Experiment gives GaP (F-43m) a longitudinal speed of sound of 6.3 km/s, a transverse speed of sound of 3.75 km/s and a Debye temperature of 446 K (300 K). When 3C-GaP is calculated with GFN1-xTB (tight binding), the longitudinal speed of sound in a polycrystal is 5.700 km/s, the transverse speed of sound in a polycrystal is 3.220 km/s and the elastic Debye temperature is 377.4 K.